DFT results

With vdW-DF, we obtain for a neutral vacant tungsten site in S4TaW (space group No. 187) (24-atom host supercell) a density of states within about 0.4 eV of the Fermi level of 0.638 states/eV per atom.
With LDA, we obtain for tantalum on the vanadium site in HfMo2V (space group No. 10) (dopant: Ta, 25%) a density of states within about 0.4 eV of the Fermi level of 1.004 states/eV per atom.
Calculations on neutral phosphorus on the manganese site in MnP (space group No. 62) (32-atom host supercell) with PBEsol yield a density of states within about 0.4 eV of the Fermi level of 0.740 states/eV per atom, a spin polarisation near the Fermi level of -10.39 %, a net spin moment of the cell of 12.94 μB and a largest spin moment on one atom of 1.412 μB.
With PBEsol, we obtain for BaBiSb5Sr (space group No. 123) (remark: doubtful) a density of states within about 0.4 eV of the Fermi level of 0.591 states/eV per atom.
With PBEsol, we obtain for MoN3W2 (space group No. 155) a density of states within about 0.4 eV of the Fermi level of 0.534 states/eV per atom.
With PBE, we obtain for phosphorus on the nitrogen site (site 2 of 2) in N3NbTa5 (space group No. 8) (1 out of 9) a density of states within about 0.4 eV of the Fermi level of 0.425 states/eV per atom.
Calculations on chlorine on the sulfur site (site 2 of 2) in Hf2SSeTe2 (space group No. 8) (1 out of 4) with optB88-vdW yield a density of states within about 0.4 eV of the Fermi level of 0.216 states/eV per atom.
Calculations on Mo2SeTe7W2 (space group No. 6) with vdW-DF-C09 yield a density of states within about 0.4 eV of the Fermi level of 0.307 states/eV per atom.
Calculations on C49 Si2Zr with r²SCAN+D3(BJ)-ATM yield a density of states within about 0.4 eV of the Fermi level of 0.228 states/eV per atom.
Calculations on indium on the silicon site (next to 2 Ge, 1 Ni and 5 Pt) in GeNiPt3Si3 (space group No. 6) (1 out of 12) with r²SCAN yield a density of states within about 0.4 eV of the Fermi level of 0.247 states/eV per atom.
Calculations on CN4Nb3Ta2 (space group No. 156) with PBEsol yield a density of states within about 0.4 eV of the Fermi level of 0.289 states/eV per atom.
Calculations on indium on the thallium site in B32 NaTl (dopant: In, 25%) with PBEsol yield a density of states within about 0.4 eV of the Fermi level of 0.317 states/eV per atom.
Calculations on GeLi (space group No. 141) with optB88-vdW yield a density of states within about 0.4 eV of the Fermi level of 0.239 states/eV per atom.
Calculations on TaWS2Se2 (space group P-6m2) with rev-vdW-DF2 (remark: doubtful) yield a density of states within about 0.4 eV of the Fermi level of 0.388 states/eV per atom.
Calculations on cobalt on the palladium site in NiPdSi2 (space group No. 31) (1 out of 8) with PBEsol yield a density of states within about 0.4 eV of the Fermi level of 0.285 states/eV per atom.
With PW91, we obtain for a neutral vacant nickel site in CoNi2S4 (space group No. 141) (28-atom host supercell) a density of states within about 0.4 eV of the Fermi level of 0.603 states/eV per atom.